{"compound": "α-cristobalite SiO2(101) surface with a coverage of 4.9 F/nm²", "system": "etch step (*O)3SiF + COF2(g) → (*O)2SiF2 + *OCOF (COF2 breaking the Si-O back bond), computational cell spanning 1.63 nm² in the surface plane", "method": "HSE06-D3(BJ)//r²SCAN+rVV10 with a ωB97M-V cluster correction", "remark": "not checked against measurements", "binding energy of the reactant to the surface (negative if bound) [eV]": -0.25, "relative energy of the product (separated reactants = 0) [eV]": 0.30}
{"compound": "amorphous Ga-Zn oxide (Ga:Zn = 1:2)", "system": "Zn atom (bonded to 4 O; 3.84 Å from the defect) at an O vacancy (charge +2; the missing O was bonded to 1 Ga and 2 Zn; nearest metals Zn at 2.5 Å, Zn at 2.5 Å, Ga at 2.9 Å, Ga at 3.1 Å and Ga at 3.4 Å)", "method": "DFT-r2SCAN", "remark": "such values missed their lab check; a learned potential made the glass; includes a lasting rearrangement of the glass", "⁶⁷Zn quadrupolar coupling constant C_Q [MHz]": -25.5, "asymmetry parameter η of the electric field gradient tensor": 0.73}
{"compound": "InGaZnO4", "space_group": "P2/m", "system": "interstitial F next to interstitial F, Ga and Zn ordered in rows, charge -1, spin 1/2, about Cs symmetry, nucleus: F with 1 Ga at 1.89 Å and 1 Zn at 1.99 Å, part of the defect, 2.61 Å from the atom with the most spin, mean of 2 alike", "method": "r²SCAN on HSE06 geometries", "remark": "this charge is never the stable one; in a test radical the isotropic part was over 25% off the all-electron value", "isotropic ¹⁹F hyperfine coupling constant [MHz]": -7.69, "anisotropic ¹⁹F hyperfine constant b (A∥ = a + 2b) [MHz]": 11.3}
{"compound": "slab of Si(111) whose top-layer atoms are each capped with one H", "system": "etch step (*Si)GeH2(OH) → *SiH + GeH(OH)(g) (GeH(OH) leaving), computational cell spanning 1.15 nm² in the surface plane", "method": "HSE06-D3(BJ)//r²SCAN+rVV10 with a CCSD(T) cluster correction", "remark": "not checked against measurements", "reaction energy (to the adsorbed products, before desorption) [eV]": 1.11}
{"compound": "complex of one oxygen vacancy and 2 hydrogen atoms near the a-Al2O3/a-InGa3Zn2O8 interface", "system": "1.1 Å from interface 1 on the amorphous InGa3Zn2O8 side", "method": "DFT-HSE06", "remark": "one site in one model; a lower structure may be missing; includes a wider rearrangement of the stack; not checked against measurements", "H binding energy, positive when bound, referenced to 2 separate H_i 5.5 Å into a-InGa3Zn2O8, EF at the CBM of a-InGa3Zn2O8 [eV]": -0.43}
{"compound": "MgO(100) at zero adsorbate coverage", "system": "ligand transfer O* + NbF5 → O-NbF4* + F*, which hands F to a top Mg atom (originally bonded to 5 O), simulation cell with a 1.41 nm² cross-section parallel to the surface", "method": "HSE06-D3(BJ)//r²SCAN+rVV10", "remark": "not checked against measurements; other bonds change too", "energy of reaction at the most stable site found, referenced to the separated reactants [eV]": -4.23}
{"compound": "Al 6-atom cluster supported on TiN(111) with a complete NH layer occupying the next layer of N sites", "system": "most stable structure located, not reacted with the substrate", "method": "DFT-PBEsol", "remark": "the same calculation in r2SCAN+rVV10 missed its lab check; an idealized termination", "per-atom dissociation energy of the supported cluster into isolated adatoms [eV]": -0.43, "single-atom removal energy, referenced to an isolated adatom on the surface [eV]": -0.96, "energy per atom relative to the bulk metal [eV]": 0.47, "binding energy per atom relative to free atoms (positive = bound) [eV]": 3.33, "fragmentation energy into adsorbed clusters of 4 and 2 atoms [eV]": -1.33, "fragmentation energy into adsorbed clusters of 3 and 3 atoms [eV]": -1.22}
{"compound": "cleavage of hydrogen from surface-bound SiHF, with SiF and H both staying adsorbed, on C54-TiSi2(111) terminated by silicon", "method": "harmonic transition-state theory on optB88-vdW//rev-vdW-DF2", "remark": "the same calculation in rev-vdW-DF2 missed its lab check on barriers; the surface itself rearranges", "log10 of the forward rate constant in s⁻¹ at 200 °C": 6.1, "log10 of the forward rate constant in s⁻¹ at 300 °C": 7.2, "log10 of the forward rate constant in s⁻¹ at 400 °C": 8.0, "base-10 logarithm of the per-site reverse rate constant in s⁻¹ at 300 °C and unit coverages": 9.5}
{"compound": "Σ3 (112)[1-10] symmetric tilt grain boundary in CsCl-type RuAl", "method": "DFT-PBEsol", "remark": "not checked against measurements", "work of separation of the interface [J/m^2]": 5.12}
{"compound": "Al(C2H5)3(ads) → Al(C2H5)2(ads) + C2H5(ads) on θ-CuAl2(001) (Al termination, C2H5 precoverage 4.1 nm⁻²)", "system": "1.46 nm² of surface per periodic cell", "method": "optB88-vdW//rev-vdW-DF2", "remark": "the same calculation in rev-vdW-DF2 missed its lab check on clean surfaces' barriers; the layer rearranges into a higher form than its reference, and a lower one may exist; getting through the layer probably has a higher barrier; it binds differently on the clean surface", "ΔETS relative to the clean surface (gas-phase reference for both) [eV]": 0.51}
{"compound": "regular Si-O bond near the interface of SiO2 on the polar faces of GaN", "system": "1.3 Å into the amorphous SiO2 from interface 1, the Ga face, (0001), of GaN against SiO2, total charge 0, reaction: Si-O + H2O → Si-OH + H-O", "method": "r²SCAN + harmonic transition-state theory", "remark": "one path at one site in one model; an end point may not be fully relaxed; more than one step, with one saddle converged; the products have a lower arrangement; only H's modes are counted, with one too many at the saddle; no tunnelling; not checked against measurements", "factor by which the reverse reaction is faster with hydrogen than with deuterium at 125 °C": 0.9, "factor by which the reverse reaction is faster with hydrogen than with deuterium at 400 °C": 0.9}
{"compound": "a-InGaZnO (In:Ga:Zn = 3:1:2) with one O atom replaced by F", "system": "O site, first shell in the undefected cell: 2 Zn at 1.96, 2.05 Å + 2 In at 2.11, 2.31 Å", "method": "HISS", "remark": "a learned potential made the glass; not checked against measurements; one site in one model", "(+1/-1) CTL below the CBM [eV]": -0.69}